Simulation summary

Calculations on the reaction Hf(NMe2)4 → C8H23HfN4* + H* (by C-H scission; Hf(NMe2)4 = tetrakis(dimethylamido)hafnium) at a full inhibitor layer of 3-hexyne (bound by hexyne → C6H9* + ½ H2; 3.2 per nm²) on bare ruthenium(0001) (in-plane cell area 1.57 nm²) with r2SCAN+rVV10 yield a Bader partial charge on the reacting Ru atom in the transition-state structure of -0.02 e, a Bader partial charge on the reacting C atom in the transition-state structure of 0.54 e and a Bader partial charge on the reacting H atom in the transition-state structure of -0.15 e.